DFT results

According to GGA-PBE, ZrSi$_{3}$C$_{4}$ [P3m1, No. 156] has a unit-cell parameter a of 3.197 angstrom, a lattice constant c of 10.77 angstrom, a ρ of 3.892 g/cm^3 and an average distance from each atom to its closest neighbor of 1.938 angstrom. At the Stillinger-Weber (force field) level, Cd6SSe2Te3 [Cm] (-0.75% biaxial strain in the (001) plane) shows an E$_{strained}$ − E$_{unstrained}$ of 0.900 meV atom⁻¹ and a mean in-plane normal stress in the tension-positive convention of -0.647 GPa. At the SevenNet-0 (machine-learned potential) level, InGa2As3 [Imm2] (+4.5% uniaxial strain along [001]) shows a lowest ω$_{opt}$(Γ) (< 0 if imaginary) of 62.67 cm^-1. According to PET-OMat-S (machine-learned potential), ordered InAl$_{0.5}$Ga$_{0.5}$O$_{3}$ [Cm, No. 8] (+1.5% (100) biaxial strain) has an atomic volume of 12.4 Å³/atom.